{"formula": "Ni₂Al₉", "sg": "P2₁/c, #14", "case": "neutral Ni monovacancy, 44-site supercell", "xc": "r²SCAN", "average DOS within approximately ±0.4 eV of the Fermi level [states/eV per atom]": 0.318}
{"formula": "CaZrIr₄Si₄", "sg": "P4/mmm, #123", "case": "Si-site Al (site 2 of 2), 1 in every 16 substituted", "xc": "HSE", "average DOS within approximately ±0.4 eV of the Fermi level [states/eV per atom]": 0.256}
{"formula": "Ti₂RhPtGa₂", "sg": "P6̄m2, #187", "case": "Ti-site Nb, 25% Nb-doped", "xc": "GGA-PBEsol", "average DOS within approximately ±0.4 eV of the Fermi level [states/eV per atom]": 0.553}
{"formula": "CrRh2Pt", "sg": "P4/mmm", "case": "Co substituting for Rh, 1 in 16", "xc": "r²SCAN+rVV10", "remark": "doubtful", "average DOS within approximately ±0.4 eV of the Fermi level [states/eV per atom]": 0.982, "near-EF spin polarization [%]": 35.26, "total spin moment per cell [Bohr magnetons]": 17.44, "largest on-site spin moment [Bohr magnetons]": 2.827}
{"formula": "Nb₃Rh₇", "sg": "P1̄, #2", "case": "neutral N interstitial, 30-site supercell", "xc": "LDA", "average DOS within approximately ±0.4 eV of the Fermi level [states/eV per atom]": 0.679}
{"formula": "U₂SbN₂", "sg": "I4/mmm, #139", "xc": "r²SCAN+SOC", "average DOS within approximately ±0.4 eV of the Fermi level [states/eV per atom]": 0.795, "largest on-site spin moment [Bohr magnetons]": 1.496, "magnitude of the largest atomic orbital magnetic moment [Bohr magnetons]": 1.218}
{"formula": "Zr₄Ni₄LiAg", "sg": "P4/m, #83", "xc": "optPBE-vdW", "average DOS within approximately ±0.4 eV of the Fermi level [states/eV per atom]": 0.789, "mixing energy relative to Zr₂Ni₂Ag and Zr₂Ni₂Li in the P4/mbm structure [meV/atom]": -4.540}
{"formula": "LaMn2BSi2", "sg": "P4/mmm", "case": "neutral La vacancy, 24-atom cell", "xc": "HSE", "average DOS within approximately ±0.4 eV of the Fermi level [states/eV per atom]": 0.240, "near-EF spin polarization [%]": 7.88, "total spin moment per cell [Bohr magnetons]": 21.45, "largest on-site spin moment [Bohr magnetons]": 2.962}
{"formula": "Ta₄CoP", "sg": "P4/mcc, #124", "case": "P-site As, 1 in every 4 substituted", "xc": "BEEF-vdW", "average DOS within approximately ±0.4 eV of the Fermi level [states/eV per atom]": 0.738}
{"formula": "La₃YGa₄", "sg": "P4/mmm, #123", "case": "neutral La-on-Y antisite defect, 32-site supercell", "xc": "HSE", "average DOS within approximately ±0.4 eV of the Fermi level [states/eV per atom]": 0.394}
{"formula": "Heusler HfCu₂Al", "case": "neutral Cu monovacancy, 32-site supercell", "xc": "HSE12s", "average DOS within approximately ±0.4 eV of the Fermi level [states/eV per atom]": 0.243}
{"formula": "4Hb-tantalum diselenide", "sg": "P6₃/mmc, #194", "case": "Se-site N (site 1 of 2), 1 in every 24 substituted", "xc": "HSE", "average DOS within approximately ±0.4 eV of the Fermi level [states/eV per atom]": 0.456}
{"formula": "Ge2Si5C5Sn2", "sg": "R3m", "case": "In substituting for Ge (site 2 of 2), 1 in 6", "xc": "rev-vdW-DF2", "average DOS within approximately ±0.4 eV of the Fermi level [states/eV per atom]": 0.159}
{"formula": "RbMn5S8", "sg": "C2/m", "xc": "r²SCAN", "average DOS within approximately ±0.4 eV of the Fermi level [states/eV per atom]": 0.530, "near-EF spin polarization [%]": 4.41, "largest on-site spin moment [Bohr magnetons]": 3.308}
{"formula": "Cu₅Zn₆", "sg": "Immm, #71", "xc": "r²SCAN", "average DOS within approximately ±0.4 eV of the Fermi level [states/eV per atom]": 0.276}
{"formula": "Hf₂NbGe", "sg": "P4/mmm, #123", "xc": "optB88-vdW", "average DOS within approximately ±0.4 eV of the Fermi level [states/eV per atom]": 0.763}
{"formula": "HfTiSSe3", "sg": "P3m1", "case": "I substituting for Se (site 6 of 6), 1 in 18", "xc": "mBEEF", "average DOS within approximately ±0.4 eV of the Fermi level [states/eV per atom]": 0.336}
{"formula": "Hf₅TaRu₆", "sg": "Immm, #71", "xc": "r²SCAN", "average DOS within approximately ±0.4 eV of the Fermi level [states/eV per atom]": 0.424}
{"formula": "AuSe₆Br₂", "sg": "P1̄, #2", "xc": "r²SCAN", "remark": "doubtful: the average over energy may be far from the value at the Fermi level itself, and can even change the other way", "average DOS within approximately ±0.4 eV of the Fermi level [states/eV per atom]": 0.291}
{"formula": "Nb₂Te₃Se₃", "sg": "Pm, #6", "xc": "r²SCAN+D3(BJ)", "average DOS within approximately ±0.4 eV of the Fermi level [states/eV per atom]": 0.417, "mixing energy relative to NbTe₃ and NbSe₃ in the P21/m structure [meV/atom]": 11.16}
{"formula": "TiCu₂", "sg": "Cmcm, #63", "case": "(010) surface plane, 6.8-Å-thick slab", "xc": "HSE", "average DOS within approximately ±0.4 eV of the Fermi level [states/eV per atom]": 0.448}
{"formula": "Zr₈C₄O", "sg": "P4̄m2, #115", "case": "C-site Si (site 3 of 3), 1 in every 8 substituted", "xc": "BLYP", "average DOS within approximately ±0.4 eV of the Fermi level [states/eV per atom]": 0.590}
{"formula": "ScCoTiSi2", "sg": "C2/m", "xc": "r²SCAN+rVV10", "average DOS within approximately ±0.4 eV of the Fermi level [states/eV per atom]": 0.583}
{"formula": "Pd₅Ge", "sg": "C2/m, #12", "case": "Pd-site Ag (next to 2 Ge and 9 Pd), 1 in every 30 substituted", "xc": "HSE", "average DOS within approximately ±0.4 eV of the Fermi level [states/eV per atom]": 0.364}